Crystal	Symmetry	System	Functional	Remark	Depth of the highest filled level below the vacuum level [eV]
cubic barium fluoride (BaF2)	No. 225	(111)-oriented surface, C1 fluorite lattice cleaved at a 1.79 Å interlayer gap, 17.9 Å slab relaxed with 1×1 in-plane periodicity, F as the outer layer of each face	r2SCAN	may be a surface state	7.64
trigonal silica (SiO2)	No. 152	(0001)-oriented surface, α-quartz structure, 16.2 Å slab, relaxed in the 1×1 cell, cut between atomic planes 0.54 Å apart, with O outermost on both sides	r2SCAN	may depend on the slab's thickness; the slab may have begun to change phase, so it may depend on the thickness; may be a surface state	8.82